{"formula": "orthorhombic Sr2Bi2O7", "sg": "Imma, no. 74", "case": "under biaxial strain of +1% in the (010) plane", "xc": "M08-SO", "computed Eg (direct) [eV]": 4.169}
{"formula": "tetragonal Y3Au2Ga", "sg": "P4/mmm, no. 123", "xc": "MACE-MPA-0 (machine-learned potential)", "remark": "without LO-TO splitting", "highest phonon wavenumber at q = 0 (without LO–TO splitting) [cm⁻¹]": 144}
{"formula": "tetragonal BaSrCa2Bi2O", "sg": "I4mm, no. 107", "xc": "r2SCAN", "lowest optical-branch frequency at the BZ center (negative for an imaginary mode) [cm⁻¹]": 53.34}
{"formula": "rhombohedral CsLaTe2", "sg": "R3m, no. 160", "xc": "r2SCAN", "atomic volume [Å³/atom]": 44}